Calculated properties

With r2SCAN, we obtain for Ca3PBr3 (space group Pm-3m, #221) a lattice parameter a of 5.865 Å, a calculated density of 3.218 g/cm³ and a mean nearest-neighbour distance of 2.933 Å.

With r2SCAN+rVV10, we obtain for CdAg2SiSSe3 (space group Cm, #8) (+2% (001) biaxial strain) a calculated Eg^dir of 0.837 eV.

Calculations on ordered Mg0.5Cd0.5Se0.5Te0.5 (space group Cc, #9) with r2SCAN yield a formation energy of -1.0 eV per atom.

Calculations on V2CGe (space group P63/mmc) (at 9 GPa) with MS-B86bl yield a mean atomic volume of 11 Å^3/atom.

Calculations on ScB3N4 (space group Pm, #6) with HSE06 yield a calculated Eg^dir of 2.302 eV.

Calculations on Ru4GeSi (space group P4/mmm) with r2SCAN yield a (ρλ)_c of 5.873 10⁻¹⁶ Ω m².

With WC, we obtain for ScAcAg2Se4 (space group P2/m, #10) (remark: doubtful) an electron effective mass m* of 0.54 m_0.

Calculations on CuCa2O3 (space group Immm, #71) (+0.5% [001] uniaxial strain) with LDA yield a near-Fermi-level density of states (DOS, window half-width ≈ 0.2 eV) of 0.120 states/eV per atom.

With r2SCAN+D3(BJ), we obtain for BeS (space group P4/nmm, #129) a min. optical phonon freq. at Γ (imag. as negative) of 252.8 cm-1, an average κL at 300 K of 50.73 W/(m K), a lattice contribution to the thermal conductivity normal to the c axis at 300 K of 74.46 W/(m K), a lattice contribution to the c-axis thermal conductivity at 300 K of 3.270 W/(m K) and a direction-averaged lattice contribution to the thermal conductivity at 300 K with every element isotopically pure of 51.95 W/(m K).

Calculations on ZrSe (space group P63/mmc, #194) with SevenNet-0 (machine-learned potential) yield a formation energy of -1.2 eV per atom.

Calculations on β-Sn (under biaxial strain of +1.6% in the (100) plane, other dimensions fixed) with r2SCAN yield a mean nearest-neighbour distance of 3.066 Å, a shortest Sn nearest-neighbour distance of 3.066 Å and a maximum first-shell bond length around tin of 3.256 Å.

Calculations on Pd3NbMg2 (space group P4/mmm, #123) (-1% (100) biaxial strain) with N12 yield a near-Fermi-level density of states (DOS, window half-width ≈ 0.2 eV) of 0.408 states/eV per atom, an elastic strain energy of 2.551 meV/atom and a half-trace of the in-plane stress tensor (compression negative) of -2.456 GPa.

With HSE06, we obtain for wurtzite InSb (shear strain of +5.4% between the [1-100] and [0001] directions) (remark: doubtful: the gap is so narrow that the bands may be crossed or inverted) a calculated E_gap of 0.1 eV. Measurements on unstrained InSb (sphalerite, F-43m) find a band gap of 0.18 eV (at Γ).

Calculations on LiNaO (space group F-43m, #216) with rSCAN yield a formation energy of -1.5 eV per atom.

With MVS, we obtain for LiNbO3-type MgSiO3 an orientationally averaged effective hole mass (harmonic average) of 1.804 m_0.

Calculations on HfTe (space group P63mc, #186) with MS-PBEl yield a calculated E_gap of 0.0 eV.

Calculations on Cu5Pd (space group P-62m, #189) (constrained to the PdZn5 lattice) with HSE06 yield a calculated E_gap of 0.0 eV.

With HSEsol, we obtain for SnP3 (space group Pmm2) (on the lattice of SnAs3) (remark: without LO-TO splitting) a highest phonon wavenumber at q = 0 (without LO–TO splitting) of 360 cm-1.

With rev-vdW-DF2, we obtain for In4TaHf (space group P4/mmm, #123) (+2% (001) biaxial strain) a near-Fermi-level density of states (DOS, window half-width ≈ 0.2 eV) of 0.534 states/eV per atom, an elastic strain energy of 9.134 meV/atom and a half-trace of the in-plane stress tensor (compression negative) of 2.996 GPa.

Calculations on ordered PbHg0.5Zn0.5S2 (space group P3m1, #156) with LDA yield a calculated Eg^dir of 0.893 eV.

With MACE-MPA-0 (machine-learned potential), we obtain for AlGaScN3 (space group Imm2, #44) (-1% (001) biaxial strain) a mean atomic volume of 10 Å^3/atom.

With HSE06+D3(BJ), we obtain for ordered YOI0.25Br0.75 (space group Cm, #8) an electron effective mass m* of 1.15 m_0.

Calculations on ordered In0.2Ga0.4Al0.4N (space group I-4m2, #119) with BLYP+D3(BJ) yield a calculated E_gap of 1.7 eV.

Calculations on ordered Hf0.25Zr0.5Ti0.25O2 (space group Pm, #6) (+1% (001) biaxial strain) with HSE06 yield a calculated Eg^dir of 5.228 eV.